zinc-blende GaAs (space group F-43m), Cu on Ga's site next to Si on As's site, charge -1 by r2SCAN meta-GGA => average net Bader charge of 3 arsenic atoms at a distance of 2.9 Å from the defect centre -0.60 e, average net Bader charge of 2 gallium atoms at a distance of 3.0 Å from the defect centre 0.49 e, Bader charge on a single Ga atom at 3.1 Å from the defect centre 0.49 e, average net Bader charge of 4 gallium atoms at a distance of 4.2 Å from the defect centre 0.66 e, Bader charge on a single As atom at 4.2 Å from the defect centre -0.67 e, average net Bader charge of 2 gallium atoms at a distance of 4.8 Å from the defect centre 0.65 e